Crystal	Space group	Case	Theory	Remark	Result
monoclinic zirconium dioxide	-	In_Zr center	DD-RSH-CAM	-	In–O nearest-neighbour bond length for charge +1 2.09 angstrom; off-centre displacement of the In atom at charge +1 0.24 angstrom
MgZnO2	Pmc21	In on Mg's site, an ordered alloy	DFT-r2SCAN	this charge state isn't settled	In–O nearest-neighbour bond length for charge 0 2.16 angstrom; off-centre displacement of the In atom at charge 0 0.03 angstrom